Simulation summary

## nickel monoaluminide (NiAl) in Pm-3m, random distribution of Cl on the Ni sublattice, mean over directions with stationary atoms, defect-to-lattice-site ratio 11.8:100, or 24% of the nickel positions
LDA + Kubo-Greenwood on PBEsol geometries results
remark: the lattice partly rebuilt itself on relaxing; a cell changed shape, which a film might not allow
electrical resistivity in the T → 0 limit: 179 μΩ cm
ρ_res/c (c = defect concentration): 15 μΩ cm per % of sites

## CaAl4 in I4/mmm, reconfigured defect derived from N substituting for Al, started at the Al 4d position
r2SCAN results
remark: not checked against measurements; a host atom left its site as it relaxed
formation energy relative to the most stable N site in the extreme Al-rich limit, where a native defect has zero formation energy: 0.67 eV
formation energy relative to the most stable N site in the extreme Ca-rich limit, where a native defect has zero formation energy: 0.00 eV
E_f − E_f,min for N sites at mid-range chemical potentials: 0.31 eV

## interstitial H in amorphous In-Ga-Sn oxide (In:Ga:Sn = 4:1:1)
DD-PBE0 results
remark: a learned potential made the glass; not checked against measurements; some of its traps are shallow in r2SCAN, and may ionise in a larger cell
sample-to-sample standard deviation of the +1/-1 charge-state transition level, between the ground-state sites of each charge: 0.24 eV

## rhombohedral perovskite lanthanum aluminium oxide, Ta interstitial (Ta_i)
r2SCAN results
remark: the spin is unsure; a lower state may be missing; the guest may have taken a host atom's site
unpaired electron number in the q = +5 state: 0.0
unpaired electron number in the q = +4 state: 1

## ordered AlSb0.125As0.875 in F-43m, Cu interstitial (Cu_i), chemically ordered alloy
DD-RSH-CAM + a hydrogenic model with r²SCAN's band mass results
remark: a lower state may be missing; less sure for a partly filled d or f shell; this method missed its lab check
E(+/0) - E_VBM: 1.75 eV
E_CBM - E(+/0): 0.03 eV

## C-type lanthanum sesquioxide, Ta interstitial (Ta_i)
r2SCAN results
remark: the spin is unsure; a lower state may be missing
unpaired electron number in the q = -1 state: 0.0
m_loc(Ta), q = +4, PAW-sphere projection: 0.49 Bohr magnetons
m_loc(Ta), q = +3, PAW-sphere projection: 1.01 Bohr magnetons
m_loc(Ta), q = +2, PAW-sphere projection: 1.57 Bohr magnetons
m_loc(Ta), q = +1, PAW-sphere projection: 1.01 Bohr magnetons
m_loc(Ta), q = 0, PAW-sphere projection: 0.41 Bohr magnetons

## wurtzite zinc monoxide in P6_3mc, Zn-site vacancy complexed with Ga substituting for Zn (VZn–GaZn), N↑ − N↓ equivalent to 1 μB at q = 0 and 0 μB at q = -1
HSE06 results
mass-weighted displacement ΔQ between charge states 0 and -1: 2.43 amu^½ Å
max. atomic displacement, 0/-1: 0.16 Å

## oxidation of the Si-Si linkage in Si(SiH3)(OH)2-SiH3 (a molecular model of silicon) in aqueous media with H2O2 as the oxidant, 6 additional explicit water molecules, 1 M etchant, stepwise oxidation
ωB97M-V/C-PCM//B3LYP-D4 results
remark: this method missed its lab check
reactant-complex free energy at 25 °C, referenced to the free reactants: 17.8 kJ mol⁻¹
relative Gibbs energy of the intermediate adduct (25 °C, separated reactants taken as zero): 71.1 kJ mol⁻¹
ΔG(TS2) vs. separated reactants (Si–O formation, Si–Si and O–O scission, H transfer, 25 °C): 91.5 kJ mol⁻¹
product-complex free energy at 25 °C, referenced to the free reactants: -538.2 kJ mol⁻¹

## Ti-doped polar orthorhombic ZrO2 (Pca2₁) with Ti on 12.5% of cation sites, lattice-matched to the polar phase's (001) plane under -2% biaxial strain, own minimum-energy orientation, cation disorder from a single Zr28Ti4O64 SQS
HSE06 on r²SCAN+rVV10 geometries results
remark: not checked against measurements
HOMO offset relative to the polar Pca2_1 film, with levels aligned at the anions: -0.05 eV
lowest unoccupied level relative to that of the polar Pca21 film, aligned at the anions: -0.05 eV

## interstitial oxygen near the interface between amorphous ZrO2 and the underlying amorphous Al2O3, 2.7 Å from interface 1 inside amorphous Al2O3, coordinated by 1 Al + 1 O in the +2 charge state and by 2 Al + 1 Zr in the -2 state
HISS results
remark: one site in one model; not converged with the cell's size; its depth differs with its charge; the same calculation in HSE06 missed its lab check
thermodynamic transition level ε(0/-1) relative to the valence band maximum of amorphous ZrO2: 2.29 eV
thermodynamic transition level ε(-1/-2) relative to the valence band maximum of amorphous ZrO2: 2.23 eV

## alpha-cristobalite SiO2 (101) surface carrying 4.9 × 10¹⁴ single silanols/cm², gain peak (mostly the antisymmetric C-H stretch of CH3 bonded to Ga) in the infrared difference spectrum (after less before, reacting groups only, field normal to the surface, 20 cm-1 line width) of the step O-SiMe3* + GaMe3 → O-GaMe2* + SiMe4 (earlier: SiMe3(NMe2) binds at O-H and loses NMe2 as HNMe2), cell covering 1.6 square nanometres
r²SCAN+rVV10 results
remark: not checked against measurements; the product may have lower forms
IR intensity gain per cell, expressed as a single line of equal peak height: 6.2 km/mol

## tetragonal SrTiO3(001) with a SrO top layer, originally bare, after O-to-F substitution of 5.0 O per nm² at 2 F per replaced O, reaction O(surface) + F2(g) → 2 F(surface) + 1/2 O2(g), simulation cell with a 1.21 nm² cross-section parallel to the surface
HSE06//r²SCAN+rVV10 results
remark: not checked against measurements; a rebuilt layer, which a real surface needn't reach
average reaction energy from zero to this coverage: -5.79 eV